Relaxed structures from a DFT study of the gas-phase protolysis NbI5 + (CH3)2NNH2 → Nb(CH3N(CH3)NH)I4 + HI

They can include metastable forms and fragments. Learned potentials proposed many of the starting structures.

A free molecule (2 C, 7 H, 4 I, 2 N and 1 Nb atoms, singlet), relaxed in ωB97X-D3(BJ):
16
pbc="F F F"
Nb -1.032 -0.643 1.209
C 1.705 0.373 -0.078
H 1.806 1.411 0.264
H 2.3 0.215 -0.993
H 2.041 -0.303 0.716
N 0.284 0.114 -0.361
C -0.254 0.956 -1.442
H 0.332 0.797 -2.362
H -0.189 2.006 -1.128
H -1.305 0.695 -1.611
N -0.116 -1.212 -0.355
H 0.179 -1.878 -1.055
I -1.919 -3.17 1.42
I -3.506 -0.042 0.42
I -0.907 1.919 2.109
I 0.58 -1.237 3.247

The reactants' complex (2 C, 8 H, 5 I, 2 N and 1 Nb atoms, singlet), relaxed in ωB97X-D3(BJ):
18
pbc="F F F"
Nb 0.019 -1.576 0.763
I 0.828 -2.573 -1.598
I -1.268 -0.449 2.837
I 2.477 -0.784 1.545
I 0.605 -3.779 2.099
I -2.369 -2.919 0.279
C 0.888 0.851 -1.43
H 0.865 0.007 -2.123
H 1.924 1 -1.098
H 0.505 1.764 -1.912
N 0.091 0.553 -0.222
C -0.042 1.8 0.556
H -0.347 2.624 -0.108
H -0.759 1.67 1.369
H 0.944 2.008 0.993
N -1.131 -0.126 -0.471
H -1.285 -0.372 -1.444
H -1.944 0.301 -0.037
